InAsSTe$_2$, ultrathin sheet, same cell size and shape as InSbSTe$_2$ | PW91 (remark: doubtful) | ionization energy 6.15 eV